Task: estimate the DFT-r2SCAN result for tetragonal IrPtNi2Al4(1 0 0) surface (space group #107) (4.1-Å-thick slab).
Answer: mean nearest-neighbour distance 2.490 Å, film thickness t from the outermost nuclear positions 2.201 Å and closest atom–atom distance 2.439 Å

Q: What does DFT-HSE06 give for Cd substituting for Pd (site 2 of 5) in MnPd14Ga (space group P4/mmm) (1 in 28) (remark: doubtful)?
A: The total spin magnetic moment of the cell is 15.07 μB.

Task: estimate the MS0 result for monoclinic CdAl4AsP3S (space group #6).
Answer: m_h* (harmonic average over directions) 0.452 mₑ and median photon energy of the optical transitions 5.575 eV

Q: What does HSEsol give for tetragonal La5Zn2Sn (space group #140)?
A: The electronic DOS in a window of about ±0.4 eV centered on the Fermi energy is 0.904 states/eV per atom.

Q: What does DFT-r2SCAN give for monoclinic Sr8BiSb2AsBr4 (space group #6)?
A: The ΔH_f is -1.75 eV per atom.

Q: What does DFT (LDA) give for a neutral tellurium-on-titanium antisite (Te(Ti)) in tetragonal Ti4SnTe8 (space group #119) (pure-element reservoirs, 26-atom supercell) (remark: doubtful: it includes the strain energy of another functional's geometry)?
A: The E_f is 2.30 eV.

Task: estimate the v2-sregTM result for a neutral indium-on-gallium antisite (In(Ga)) (next to 4 Sb) in monoclinic In3Ga3AsSb5 (space group #8) (supercell of 36 atoms).
Answer: electronic DOS in a window of about ±0.4 eV centered on the Fermi energy 0.061 states/eV per atom

Task: estimate the DFT-PBEsol result for Ti2MoSb (space group P4/mmm) (remark: without LO-TO splitting).
Answer: highest optical phonon frequency at Γ 285 cm^-1

Q: What does HISS give for orthorhombic CdGaNO(1 1 0) surface (space group #29) (8.9-Å-thick slab)?
A: The theoretical band gap is 2.49 eV.

Task: estimate the DFT-r2SCAN result for rock salt GaTe(1 1 0) surface (6.1-Å-thick slab).
Answer: electronic DOS in a window of about ±0.2 eV centered on the Fermi energy 0.475 states/eV per atom

Q: What does DFT-r2SCAN give for Al substituting for Zn (7-fold site) in La2Zn6Ge3 (space group P-62m) (1 in 18)?
A: The substitutional energy is 0.28 eV.

Task: estimate the DFT-r2SCAN result for orthorhombic AuGaSe2(1 0 0) surface (space group #33) (10.1-Å-thick slab) (remark: doubtful: this method may have relaxed the cell to another structure than the given one).
Answer: IP 5.62 eV